{"compound": "zinc blende BN", "system": "C_B–O_N, charge +1, spin 1/2, about C3v symmetry, nucleus: B with 4 N at 1.56 Å, 4.84 Å from the atom with the most spin, mean of 3 alike", "method": "HSE06", "remark": "in a test radical the isotropic part was over 25% off the all-electron value", "principal ¹¹B hyperfine coupling constant of smallest magnitude [MHz]": 0.82, "boron-11 HFC principal value (second largest in magnitude) [MHz]": 0.86, "¹¹B hyperfine tensor eigenvalue of largest magnitude [MHz]": 1.62, "core-polarization correction to the ¹¹B Fermi-contact hyperfine coupling [MHz]": -0.17}